Simulation summary

We ran PBEsol+D3(BJ) on monoclinic ordered In0.5Ga0.5S0.5Te0.25Se0.25 in No. 6 (remark: doubtful: it includes the strain energy of another functional's geometry) and found that its formation energy is -0.47 eV atom⁻¹.
We ran HSEsol on orthorhombic TiCrMo in No. 74 and found that its volume is 14.5 Å³ per atom.
We ran r2SCAN meta-GGA on rhombohedral AcRhH6 in No. 166 and found that its volume is 10.1 Å³ per atom.
We ran PET-MAD-S 1.6 (machine-learned potential) on hexagonal titanium monosulphide in No. 194 (-3.6% uniaxial strain along [1-100]) and found that its strain-induced change in total energy is 9.661 meV atom⁻¹ and its uniaxial tensile stress (negative in compression) is -5.776 GPa.